Computed values

r2SCAN+rVV10 and r2SCAN gives MgGa2Te4 in I-4 an elastic constant (C11) of 46.2 GPa, an elastic constant (C12) of 19.6 GPa, an elastic constant (C13) of 27.8 GPa, an elastic constant (C33) of 47.7 GPa, an elastic constant (C44) of 26.2 GPa and an elastic constant (C66) of 20.7 GPa. r²SCAN gives NaAs in P212121 an elastic constant (C44) of 6.8 GPa, an elastic constant (C55) of 18.8 GPa and an elastic constant (C66) of 5.8 GPa. r2SCAN+rVV10 and r2SCAN predicts that KSbP2Se6 in P2_1 has an elastic constant (C44) of 16.6 GPa, an elastic constant (C55) of 12.9 GPa, an elastic constant (C66) of 10.4 GPa, an elastic constant (C15) of 2.0 GPa, an elastic constant (C25) of -0.5 GPa and an elastic constant (C35) of 2.7 GPa. r²SCAN gives SrAl4S7 in Pmn21 an elastic constant (C44) of 14.7 GPa, an elastic constant (C55) of 7.7 GPa and an elastic constant (C66) of 8.5 GPa. r²SCAN predicts that ordered Mg0.5Zn0.5O in Pna2_1 has an elastic constant (C11) of 206 GPa, an elastic constant (C12) of 115 GPa, an elastic constant (C13) of 103 GPa, an elastic constant (C22) of 203 GPa, an elastic constant (C23) of 103 GPa and an elastic constant (C33) of 185 GPa. r²SCAN predicts that AlInCa2S5 in Cmc2_1 has an elastic constant (C11) of 131 GPa, an elastic constant (C12) of 34.0 GPa, an elastic constant (C13) of 21.3 GPa, an elastic constant (C22) of 66.8 GPa, an elastic constant (C23) of 45.6 GPa and an elastic constant (C33) of 55.5 GPa. r²SCAN predicts that Ag3SbS4 in Pmn21 has an elastic constant (C44) of 10.1 GPa, an elastic constant (C55) of 10.8 GPa and an elastic constant (C66) of 9.8 GPa. r²SCAN gives CdSiAsP in I2_12_12_1 an elastic constant (C44) of 52.7 GPa, an elastic constant (C55) of 51.6 GPa and an elastic constant (C66) of 48.4 GPa. r2SCAN+rVV10 and r2SCAN gives CuC6N2H4SCl in Ima2 an elastic constant (C44) of 6.3 GPa, an elastic constant (C55) of 3.5 GPa and an elastic constant (C66) of 1.6 GPa. r²SCAN predicts that Y2GeMoO8 in I-4 has an elastic constant (C11) of 262 GPa, an elastic constant (C12) of 139 GPa, an elastic constant (C13) of 93.2 GPa, an elastic constant (C33) of 235 GPa, an elastic constant (C44) of 31.3 GPa and an elastic constant (C66) of 37.3 GPa. r2SCAN+U and HSE06 gives Bi2NiGaO6 in R3 an elastic constant (C11) of 247 GPa, an elastic constant (C12) of 131 GPa, an elastic constant (C13) of 70.3 GPa, an elastic constant (C33) of 161 GPa, an elastic constant (C44) of 58.1 GPa and an elastic constant (C14) of 6.9 GPa. r²SCAN gives CrBi2O6 in Aea2 an elastic constant (C44) of 38.7 GPa, an elastic constant (C55) of 24.1 GPa and an elastic constant (C66) of 42.9 GPa.